r2SCAN run on AlN, Ge–Hf defect pair (Ge_Al–Hf_Al), lowest-energy configuration for each charge state (remark: not checked against measurements) finished: lowest eigenvalue of the elastic dipole tensor in charge state 0 (positive for lattice expansion) = 11.2 eV, intermediate eigenvalue of the elastic dipole tensor in charge state 0 (positive for lattice expansion) = 19.0 eV, elastic dipole tensor, max. principal value (q = 0, > 0 for expansion) = 26.8 eV
HSE06 (partly with r²SCAN force constants) + T-matrix and Boltzmann transport run on Ge, substitutional Te, uncharged defects, concentration 1×10^20 cm^-3 (remark: the same calculation in r2SCAN missed its lab check; from a small supercell, whose images affect the defect strongly; the force constants are rough) finished: ⟨τph-def⁻¹⟩ at 0.5 THz (mass difference only) = 0.0062 ns⁻¹, ⟨τph-def⁻¹⟩ at 1 THz (mass difference only) = 0.12 ns⁻¹, ⟨τph-def⁻¹⟩ at 1.5 THz (mass difference only) = 1.1 ns⁻¹, ⟨τph-def⁻¹⟩ at 2 THz (mass difference only) = 12 ns⁻¹, ⟨τph-def⁻¹⟩ at 3 THz (mass difference only) = 10 ns⁻¹, ⟨τph-def⁻¹⟩ at 4 THz (mass difference only) = 4.2 ns⁻¹
harmonic transition-state theory on r²SCAN+rVV10//rev-vdW-DF2 run on MoI4* → MoI3* + I* on Mo(110) precovered with 7.1 CH3/nm², in-plane cell area 1.12 nm² (remark: the same calculation in rev-vdW-DF2 missed its lab check on clean surfaces' barriers; the layer rearranges into a higher form than its reference, and a lower one may exist; may be too fast, as any rise to the separated fragments isn't counted) finished: log10 γ (reaction probability per gas-phase collision with the surface, no blocking by the layer, 300 °C) = -0.5
LAK on r²SCAN geometries run on amorphous 5:1:6 indium-gallium-zinc oxide, In atom (bonded to 5 O; 3.51 Å from the defect) at interstitial H (charge -1; as a hydroxyl; nearest metals Zn at 2.5 Å, Zn at 2.6 Å, Ga at 2.7 Å, In at 2.7 Å and In at 2.8 Å) (remark: such values missed their lab check, which had only other elements; a learned potential made the glass; it may ionize in a larger cell; metals trap two of the electrons, and in HSE06 such forms are almost never as stable as charge +1; includes a lasting rearrangement of the glass) finished: nuclear quadrupole interaction constant C_Q(¹¹⁵In) = 219 MHz
r²SCAN on HSE06 geometries run on GaP, vacancy–H defect pair (Vac_Ga–H_i), charge -1, spin 1/2, about Cs symmetry, nucleus: Ga with 4 P at 2.35 to 2.38 Å, 2.35 Å from the atom with the most spin, mean of 2 alike (remark: the isotropic part lacks core polarization; in a test radical the isotropic part was over 25% off the all-electron value) finished: ⁶⁹Ga isotropic hyperfine coupling = -35.7 MHz, axial hyperfine coupling constant b of ⁶⁹Ga (with A∥ = a + 2b) = 2.79 MHz
r²SCAN+rVV10 run on Si(100)(2×1) with 0.5 ML OH and 0.5 ML H paired on each dimer, with OH confined to one side of the row, surface O atom (bonded to H and Si, and to Sn of the adsorbate; donating an H bond to O; level with the adsorbate-free surface's top heavy atom) beside intact adsorbed SnCl4, adsorbate coverage of 0.85 per nm² (remark: the surface is metastable, as it has a lower form; at best metastable, as a reacted form is lower) finished: oxygen–hydrogen bond length = 0.98 Å, oxygen–silicon bond length = 1.73 Å, surface–adsorbate O–Sn bond length = 2.26 Å, H···O distance as donor D in D–H···O = 1.96 Å
transition-state theory on RPBE//r²SCAN+rVV10 run on diamond(100)-(2×1), with one H on each dimer atom, etch step (*C)2(*CH)CH + HCl(g) → (*C)2(*CH)CCl + H2(g) (HCl replacing H), 1.01 nm² cell (remark: r2SCAN+rVV10 missed its lab check on barriers) finished: log base 10 of the number of barrier crossings per second per open site from the gas at 25 °C and 1 Torr = -48.2, log base 10 of the number of barrier crossings per second per open site from the gas at 250 °C and 1 Torr = -25.6, log base 10 of the number of barrier crossings per second per open site from the gas at 600 °C and 1 Torr = -13.3
r2SCAN run on InGaZnO4 (space group R3m) with 6.25% La substitution on the Zn sublattice (7.7×10²⁰ cm⁻³), Ga and Zn ordered into separate layers, periodic impurities in the neutral charge state, lattice vectors from r2SCAN before doping, SOC off (remark: not checked against measurements) finished: EF − E_CBM = 0.974 eV
r²SCAN+rVV10 run on Fe_6 on α-cristobalite SiO2(101) with 4.9 F/nm², lowest-energy 3D or upright configuration finished: minimum Fe–Fe distance within the cluster = 2.33 Å, shortest adsorbate–O(surface) distance = 2.03 Å, cluster net charge from Bader analysis = 1.00 e, Σm_Hirshfeld over the cluster atoms (spin only) = 19.8 μ_B, metal–support adhesion energy of the whole cluster, with the free cluster held in its adsorbed shape (positive if bound) = 1.19 eV
ωB97M-V/SMD//B3LYP-D4 run on aqueous cleavage of the Si-N bond of SiCl(OH)2-NHSiH3 (a cluster model of nitride with leftover Cl) by HF with HCl, reactants plus 3 explicit H2O, preformed etchant complex conc. 1 M, associative mechanism (remark: this method missed its lab check) finished: free energy of the pre-reaction complex with respect to the isolated reactants at 25 °C = 17.8 kJ/mol, relative Gibbs energy of TS1 (Si-F formation, 25 °C, separated reactants taken as zero) = 39.6 kJ/mol, Gibbs free energy of the intermediate (adduct) relative to the separated reactants at 25 °C = -26.6 kJ/mol, Gibbs free energy of TS2 (Si–N bond cleavage) relative to the separated reactants at 25 °C = -4.9 kJ/mol, product-complex free energy at 25 °C, referenced to the free reactants = -67.7 kJ/mol
ωB97M-V//ωB97X-D3(BJ) run on gas-phase dissociation Ge(NH2)(dmamp)⁻ (rearranged) → Ge(dmamp) + NH2⁻, dmamp: 1-dimethylamino-2-methyl-2-propoxo (remark: not checked against measurements; the ion is at best metastable; a dipole-bound anion wouldn't show in this basis) finished: energy change on dissociation at 0 K = 2.50 eV
ωB97X-D3(BJ) run on oxidative addition RhH(PF3)3(g) + H2O(g) → RhH2(OH)(PF3)3(g) (remark: a species has a lower, rearranged form) finished: reaction entropy ΔSr (298 K, 1 bar) = -160.4 J/(mol K), ΔZPE_rxn = 5.5 kJ/mol